DFT results

## LaIr2SiAs (space group P4/nmm)
r²SCAN results
calculated band-gap energy: 0.00 eV

## GaP with 10% AlP, doped with 10^19 cm⁻³ Be, grown at 1000 °C with anion share 0.4
HSE (33% exact exchange) with charged-cell correction results
acceptor level EA: 0.0452 eV

## GaAs (dopant: Ge, doping density: 10^17.9/cm³, growth: 1000 °C at anion share 0)
VASP (PBEsol) results
remark: in holes, at the solubility limit
base-10 logarithm of the doping limit per cm³: 20.47

## TiN electrode on 1.8-nm-thick HfO2 and 0.7-nm-thick SiO2 with 1 Al and 1 Ti atoms in the capping plane plus 3 oxygen-plane and 4 contact-plane vacancies
PBEsol results
ideal work of adhesion: 9.36 J/m^2

## WS2, doped with 10^20.6 cm⁻³ Ta, grown at 950 °C with anion share 0.3
Our DFT code (r2SCAN) results
remark: in holes, at the solubility limit
base-10 logarithm of the doping limit per cm³: 20.72

## Au/Si(1 ML)/GaP(110)
Our DFT code (PBE) results
ΦBn: 1.53 eV
log10 DOS at mid-gap: 14.15 per eV and cm²
ideal work of adhesion: 2.05 J/m^2
pinning parameter S: 0.047

## BaBe2As2 (space group #139), spin-restricted
PBE results
volume: 19.9 A^3/atom

## monoclinic indium orthotantalate
r2SCAN+rVV10 results
magnetic moment: 0.00 μB per atom